DFT results

compound	case	method	remark	energy of the molecule beside the bond before it reacts (relative to the free gas and the empty glass) [eV]
organosilicate glass (SiCOH) with CH2 as a quarter of its bridges (modelled as Si32C16O48H32)	reaction Si-C + H2O → Si-OH + H-C of one molecule with one Si-C bond, at one 1.84 Å bond picked for a low transition state, with the attacked Si bonded to 2 O and 2 C, and the leaving C to 2 H and 2 Si at angles of 105°, 113° and 122° to the bond	PBE0-D3(BJ) on r²SCAN+rVV10 geometries	not checked against measurements; the glass is a bond-switching model	-0.38
BPSG (Si28B6P4O75 model, Si:B:P = 14:3:2)	reaction B-O + NH3 → B-NH2 + H-O of one molecule with one B-O bond, for one 1.37 Å bond taken as typical, with O (linking 1 B and 1 Si at 138°) displaced from the attacked B (3-fold coordinated by O)	r²SCAN on r²SCAN+rVV10 geometries	not checked against measurements; the glass is a bond-switching model	-0.46
hydrogen-free silicon oxycarbide glass with 9 atomic percent carbon (simulated as Si42C10O64)	reaction Si-O + NH3 → Si-NH2 + H-O of one molecule with one Si-O bond, representative scissile bond of 1.61 Å, attacked Si center 4-fold coordinated by O, departing O 2-fold by Si with a bond angle of 129°	r²SCAN+rVV10	not checked against measurements; the glass is a bond-switching model	-0.45
glassy Si2N2O	reaction Si-N + H2 → Si-H + H-N of one molecule with one Si-N bond, one representative 1.73 Å bond, attacked Si coordinated by 1 O and 3 N, leaving N by 3 Si at 86° and 119° to that bond	r²SCAN on r²SCAN+rVV10 geometries	not checked against measurements; a learned potential made the glass	1.02
a-SiC:H with 42 at.% H (modeled as Si40C44H60)	reaction Si-C + H2O → Si-OH + H-C of one molecule with one Si-C bond, for cleavage of one typical Si–C bond of length 1.88 Å, Si center bound to 4 C, departing C bound to 2 H and 2 Si, angles at C of 107°, 108° and 111° to the bond	r²SCAN+rVV10	not checked against measurements; the glass is a bond-switching model	-0.44
glassy Hf2Si2O5N2	reaction Hf-O + HF → Hf-F + H-O of one molecule with one Hf-O bond, at one 1.89 Å bond picked as typical, with the attacked Hf bonded to 3 O and 2 N, and the leaving O to 1 Si and 1 Hf at an angle of 157° to the bond	rev-vdW-DF2 on r²SCAN+rVV10 geometries	not checked against measurements; a learned potential made the glass; the search is unsure in glasses with a metal	-0.50
amorphous SiO2 structure of typical density obtained via bond-switching moves	reaction Si-O + H2O → Si-OH + H-O of one molecule with one Si-O bond, local geometry of one site selected for a low transition state: Si–O 1.63 Å, Si–O–Si 130°, 4 O nearest neighbours at the attacked Si, 2 Si at the leaving O	r²SCAN on r²SCAN+rVV10 geometries	not checked against measurements; the glass is a bond-switching model	-0.11
amorphous organosilicate dielectric (SiCOH) averaging 0.33 methyl groups per silicon atom (simulated as Si30C10O55H30)	reaction Si-O + NH3 → Si-NH2 + H-O of one molecule with one Si-O bond, representative scissile bond of 1.6 Å, attacked Si center 4-fold coordinated by O, departing O 2-fold by Si with a bond angle of 153°	rev-vdW-DF2 on r²SCAN+rVV10 geometries	not checked against measurements; the glass is a bond-switching model	1.24
amorphous silicon oxyfluoride (SiOF) whose F atomic fraction is 7% (represented by Si36F8O68)	reaction Si-O + NH3 → Si-NH2 + H-O of one molecule with one Si-O bond, one 1.61 Å Si-O bond singled out for a low TS, attacked Si center bearing 1 F and 3 O, outgoing O attached to 2 Si with its other bond 135° from the one that breaks	r²SCAN+rVV10	not checked against measurements; the glass is a bond-switching model; other bonds change too	-0.47
porous OSG (SiCOH) with CH3/Si = 2/3 (Si27C18O45H54 cell)	reaction Si-O + HCl → Si-Cl + H-O of one molecule with one Si-O bond, attack at the Si of one SiO3C1 unit, 1.63 Å bond picked for low saddle-point energy, leaving O shared by 2 Si with a bridging angle of 144°	PBE0-D3(BJ) on r²SCAN+rVV10 geometries	not checked against measurements; the glass is a bond-switching model	-0.32
a-SiCN:H with 39 at.% H (modeled as Si36N22C28H54)	reaction Si-C + H2O → Si-OH + H-C of one molecule with one Si-C bond, single typical site: bond length 1.89 Å, Si under attack with 3 N and 1 C neighbors, departing C with 2 H and 2 Si neighbors and angles to the bond of 107°, 110° and 115°	rev-vdW-DF2 on r²SCAN+rVV10 geometries	not checked against measurements; the glass is a bond-switching model	-0.41
amorphous Si44N62H26 (a model of SiN:H at 20 at.% H concentration)	reaction Si-N + CH3OH → Si-OCH3 + H-N of one molecule with one Si-N bond, one representative 1.74 Å bond, attacked Si coordinated by 1 H and 3 N, leaving N by 3 Si at 111° and 126° to that bond	r²SCAN on r²SCAN+rVV10 geometries	not checked against measurements; the glass is a bond-switching model	1.80
a-Si:H with 10 at.% H (H12Si108 model)	reaction Si-H + HF → Si-F + H2 of one molecule with one Si-H bond, at one 1.5 Å bond picked for a low product, with the attacked Si bonded to 1 H and 3 Si, and the leaving H to 1 Si	r²SCAN+rVV10	not checked against measurements; a learned potential made the glass; some cells of the glass have a lower form	-0.36
Si40O40N18C10H14 model of amorphous SiOCN with 11 at.% hydrogen	reaction Si-O + HF → Si-F + H-O of one molecule with one Si-O bond, at a representative 1.66 Å Si–O bond, attacked Si coordinated by 2 O, 1 N and 1 C, leaving O by 2 Si, Si–O–Si angle 120°	r²SCAN+rVV10	not checked against measurements; the glass is a bond-switching model	-0.53
Si28B24N54C8H10 model of amorphous SiBCN with 8 at.% hydrogen	reaction B-N + HF → B-F + H-N of one molecule with one B-N bond, attack at B with 3 N nearest neighbors, breaking a typical 1.46 Å bond to N, which has 1 B and 2 Si neighbors and bond angles of 81° and 83° with that bond	rev-vdW-DF2 on r²SCAN+rVV10 geometries	not checked against measurements; the glass is a bond-switching model; this glass's gap and easiest reactions may be those of defects	0.81
P-doped amorphous SiO2 (PSG) with eight Si atoms for every P atom (simulation cell Si32P4O74)	reaction Si-O + HF → Si-F + H-O of one molecule with one Si-O bond, a single 1.63 Å bond, picked for its low product energy, between the attacked Si (bound to 4 O) and the leaving O (bound to 2 Si, bond angle 156°)	r²SCAN+rVV10	not checked against measurements; the glass is a bond-switching model	-0.08
amorphous hydrogenated silicon-rich nitride (SiN:H) with 13 atomic percent hydrogen (simulation cell Si52N56H16)	reaction Si-Si + HF → Si-F + H-Si of one molecule with one Si-Si bond, single site chosen for a low-energy TS: bond length 2.6 Å, Si under attack bound to 2 N and 2 Si, departing Si bound to 1 N and 3 Si with angles of 109°, 112° and 126° to that bond	r²SCAN on r²SCAN+rVV10 geometries	not checked against measurements; the glass is a bond-switching model	-0.58